| Formula | Space group | Functional | Electron mass (at 20° from the normal to the bc plane) [m_e] | Electron mass (at 20° from b) [m_e] |
|---|---|---|---|---|
| triclinic C8H8N2O4S2 | P-1 | r²SCAN+rVV10 | 5.5 | 9.2 |